Task: estimate the r2SCAN result for a Sc substitutional on Ca (ScCa) (site 1 of 2) in rhombohedral Ca₂ZnTeO₆ [#146] (substituted fraction x = 1/6) (remark: doubtful: it includes the strain energy of another functional's geometry).
Answer: substitution energy 0.00 eV